Calculated properties

| Formula | System | Method | Remark | Result |
|---|---|---|---|---|
| the reaction CF3C(O)CO* → CF3CO* + CO* on Ir(100) | - | harmonic transition-state theory on r²SCAN+rVV10//rev-vdW-DF2 | the same calculation in rev-vdW-DF2 missed its lab check on barriers | log10(kf/s⁻¹) at 200 °C 11.6; log10(kf/s⁻¹) at 300 °C 11.9; log10(kf/s⁻¹) at 400 °C 12.2; log10 of the reverse rate constant in s⁻¹ at 300 °C, per site at unit coverages -4.2 |
| reaction Ru(cymene)(chd)* + O* → Ru(cyclo[C(C(CH3)2)CHCHC(CH3)CHCH])(chd)* + OH* on Ru(0001) precovered with 7.5 O per nm² | 1.59 nm² cell, chd: 1,3-cyclohexadiene, cymene: p-cymene | harmonic transition-state theory on RPBE//rev-vdW-DF2 | includes a transfer of charge that depends on the cell, and is probably overstated; may be too fast, as any rise to the separated fragments isn't counted | common logarithm of the rate constant of the forward reaction in s⁻¹ per site, at 200 °C and unit coverages 3.5; common logarithm of the rate constant of the forward reaction in s⁻¹ per site, at 300 °C and unit coverages 5.2; common logarithm of the rate constant of the forward reaction in s⁻¹ per site, at 400 °C and unit coverages 6.5 |
| elementary step cod* → cyclo[CH2CH2CHCHCH2CHCHCH]* + H* on the Rh(100) surface | cod: 1,5-cyclooctadiene | harmonic transition-state theory on rev-vdW-DF2 | this method missed its lab check on barriers | log10(kf/s⁻¹) at 200 °C 12.2; log10(kf/s⁻¹) at 300 °C 12.3; log10(kf/s⁻¹) at 400 °C 12.3; log10 of the reverse rate constant in s⁻¹ at 300 °C, per site at unit coverages 6.6; log10 of the reactive sticking coefficient at 300 °C 0.0 |
| splitting of adsorbed Al(CH3CH(CH2)CH3)3Cl into surface-bound Al(CH3CH(CH2)CH3)3 and one chlorine adatom on the aluminum-terminated (10-11) face of Ni2Al3 | - | harmonic transition-state theory on r²SCAN+rVV10//rev-vdW-DF2 | the same calculation in rev-vdW-DF2 missed its lab check on barriers; no saddle was found on the path | log10(kf/s⁻¹) at 200 °C 8.9; log10(kf/s⁻¹) at 300 °C 9.9; log10(kf/s⁻¹) at 400 °C 10.7; log10 of the reverse rate constant in s⁻¹ at 300 °C, per site at unit coverages 7.7 |
| the reaction CH3OH* → CH2OH* + H* on Mo(321) precovered with 1.2 PhEt per nm² | 1.67 nm² cell, PhEt: ethylbenzene | harmonic transition-state theory on r²SCAN+rVV10//rev-vdW-DF2 | the same calculation in rev-vdW-DF2 missed its lab check on clean surfaces' barriers | log10(kf/s⁻¹) at 200 °C 6.8; log10(kf/s⁻¹) at 300 °C 7.8; log10(kf/s⁻¹) at 400 °C 8.5; log10 of the reverse rate constant in s⁻¹ at 300 °C, per site at unit coverages -0.5 |
| the reaction NiCl2* + H* → NiCl* + HCl* on Al-terminated NiAl(100) | - | harmonic transition-state theory on r²SCAN+rVV10//rev-vdW-DF2 | the same calculation in rev-vdW-DF2 missed its lab check on barriers; freeing the products takes more than this barrier; only an estimate, as no saddle converged; a reactant or product has no intact minimum | common logarithm of the rate constant of the forward reaction in s⁻¹ per site, at 200 °C and unit coverages -11.2; common logarithm of the rate constant of the forward reaction in s⁻¹ per site, at 300 °C and unit coverages -6.8; common logarithm of the rate constant of the forward reaction in s⁻¹ per site, at 400 °C and unit coverages -3.7 |
| reaction Ni(CH2CHCH2)(Cp)* → Ni(CH2CHCH2)* + (Cp)* on Ni/Si-terminated NiSi(111) precovered with 2.6 N(CH3)2 per nm² | A = 1.16 nm² | harmonic transition-state theory on rev-vdW-DF2 | this method missed its lab check on clean surfaces' barriers; the layer rearranges into a higher form than its reference, and a lower one may exist; the barrier may be too high, as the path starts above the reactants' lowest state; may be too fast, as any rise to the separated fragments isn't counted | log10(kf/s⁻¹) at 200 °C 4.6; log10(kf/s⁻¹) at 300 °C 6.0; log10(kf/s⁻¹) at 400 °C 7.0 |
| reaction Al(CH3)2(Cp)* → Al(CH3)(Cp)* + CH3* on Al-terminated D023-ZrAl3(110) | - | harmonic transition-state theory on optB88-vdW//rev-vdW-DF2 | the same calculation in rev-vdW-DF2 missed its lab check on barriers; the saddle has no imaginary mode on a rigid slab | log10(kf/s⁻¹) at 200 °C 12.4; log10(kf/s⁻¹) at 300 °C 12.4; log10(kf/s⁻¹) at 400 °C 12.4; log10 of the reverse rate constant in s⁻¹ at 300 °C, per site at unit coverages 10.4; log10 of the reactive sticking coefficient at 300 °C 0.0 |